Simulation summary

formula	symmetry	case	method	result	measured
Al3Pt2	R-3m	-	DFT-PBEsol	density of states N(E) averaged over approximately EF ± 0.2 eV 0.460 states/eV per atom	-
Ga2NAs	P3m1	-	DFT (LDA)	density of states N(E) averaged over approximately EF ± 0.2 eV 0.120 states/eV per atom	-
SrHfH6	R-3m	-	revPBE	density of states N(E) averaged over approximately EF ± 0.2 eV 0.064 states/eV per atom	-
hcp Cd	P6₃/mmc, No. 194	-	revPBE+D3(BJ)	density of states N(E) averaged over approximately EF ± 0.2 eV 0.228 states/eV per atom; Voigt–Reuss–Hill shear modulus 23.80 GPa; aggregate Young's modulus Y (VRH) 62.55 GPa; elastic stiffness c11 129.9 GPa; elastic stiffness c12 51.19 GPa; elastic stiffness c13 33.32 GPa	shear modulus = 25.1 GPa, Young's modulus = 49.9 GPa (polycrystal, 291 K, cast, static or longitudinal vibrations), C11 = 121 GPa (hcp, single crystal), C12 = 39.8 GPa (single crystal, 298 K), C13 = 40.53 GPa (single crystal, 300 K)
GeGa2Te4	I-4m2	on the lattice of GeSc2Te4	DFT-PBEsol	density of states N(E) averaged over approximately EF ± 0.2 eV 0.594 states/eV per atom	-
NbAs2	I4/mmm	-	DFT (LDA)	density of states N(E) averaged over approximately EF ± 0.2 eV 0.469 states/eV per atom; avg. Fermi velocity vF 8.147 10⁵ m/s	-
C₂TaZr	R3̄m, No. 166	same cell size and shape as TaNbC₂	DFT-PBEsol	density of states N(E) averaged over approximately EF ± 0.2 eV 0.266 states/eV per atom; avg. Fermi velocity vF 7.530 10⁵ m/s; Voigt–Reuss–Hill shear modulus 239.8 GPa; aggregate Young's modulus Y (VRH) 593.7 GPa; elastic stiffness c11 676.4 GPa; elastic stiffness c12 197.9 GPa	-
AgAl	P6̄m2, No. 187	ε_biax = -1.6% in the (0001) plane	SCAN	density of states N(E) averaged over approximately EF ± 0.2 eV 0.218 states/eV per atom; avg. Fermi velocity vF 10.25 10⁵ m/s; direction-averaged in-plane stress σip (positive for tension) -2.475 GPa	-